Calculated properties

Au-Cu-Zn compound Au<sub>2</sub>CuZn<sub>4</sub> [R-3m], (0001) surface, 6.8 Å thick; HSE06; work function: 3.82 eV
lanthanum scandium selenide (LaScSe<sub>2</sub>), (11-20)-oriented film, thickness: approx. 12 Å, indexing: ordered cell; MGGAC; work function: 2.50 eV
ScTiSi, (001) film, about 7 Å thick (on the ordered crystal's own axes), with Zr for the outermost Sc; PBEsol; work function: 3.27 eV
Nb-Pd compound NbPd<sub>4</sub> [I4/m], (1 0 0) surface, 12.5 Å thick; r2SCAN+rVV10; work function: 4.48 eV
La-Y-Ni-Cu compound LaYNiCu [Amm2], (0 1 0) surface, 11.3 Å thick; PBEsol; work function: 3.21 eV
Nb-Ni-Al compound NbNi<sub>2</sub>Al [P4/mmm], (1 1 0) surface, 5.9 Å thick; r2SCAN+rVV10; work function: 4.47 eV
HfCu2In [Fm-3m], (110) surface, 6.7 Å film; LDA; work function: 4.78 eV
Sr-Cu compound SrCu<sub>3</sub> [R-3m], (11-20) surface, 4.2 Å thick; HSE06; work function: 3.43 eV
Pd-Cu-Al compound PdCuAl<sub>2</sub> [Fm-3m], (1 1 0) surface, 6.4 Å thick; PBEsol (remark: doubtful); work function: 4.76 eV
Y-Sc-Au-Ag compound YScAuAg, (110)-oriented film, ~10 Å thick, outermost Ag replaced by Zn; HSE06; work function: 3.61 eV
V-Mo compound V<sub>2</sub>Mo<sub>5</sub> [C2/m], (0 0 1) surface, 6.8 Å thick; r2SCAN; work function: 3.72 eV
ThC, (001) film, about 8 Å thick, with Zr for the outermost Th; HSE06; work function: 4.44 eV